Calculated properties

## m-HfO₂, hydrogen-niobium pair (Hᵢ–Nb_Hf), charge +1, spin 1/2, about C1 symmetry, nucleus: Nb with 7 O at 2.05 to 2.20 Å and 1 H at 2.33 Å, part of the defect and with the most spin
HSE06 results
remark: transition-metal guests' couplings missed their lab check; the orbital term is left out, and may be large
dipolar ⁹³Nb hyperfine coupling T (A∥ = A_iso + 2T): -103 MHz

## CaF₂ (Fm-3m), vacancy-yttrium pair (V_F–Y_Ca), in its lowest form at each charge
DD-r2SCAN results
remark: the supercell may bias an open shell's anisotropy; not checked against measurements
lowest principal value of the elastic dipole tensor for q = -1, EF = E_VBM (positive = expansive): 5.1 eV
second-largest principal value of the elastic dipole tensor Pij at q = -1 with the Fermi level at the valence band edge (positive sign for expansion): 5.3 eV
highest elastic dipole principal value for the defect with charge -1, Fermi level at the top of the valence band (expansion positive): 5.9 eV

## gaseous AsH(NHMe)2, name: bis(methylamino)arsine
binary-encounter-Bethe (BEB) theory on G0W0 levels//ωB97X-D3(BJ) results
remark: not checked against measurements
incident electron energy at maximum ionization cross section: 70 eV

## 4H-SiC, nickel substitutional on silicon (Ni_Si), 4H polytype, hexagonal (h) Si site, charge -2, 2 unpaired electrons, no free-carrier scattering, 1e20 defects/cm³
PBEsol (partly with r2SCAN force constants) + T-matrix and Boltzmann transport results
remark: the same calculation in r2SCAN missed its lab check on dopants that give free carriers; the defect's scattering is probably a little low; leaves out scattering by the defect's spin or reorientation; from a small supercell, whose images affect the defect strongly; the force constants are rough; sensitive to a small gap between the defect's levels
lattice thermal conductivity perpendicular to the c axis at 300 K: 73.2 W/(m·K)
lattice thermal conductivity along the c axis at 300 K: 71.3 W/(m·K)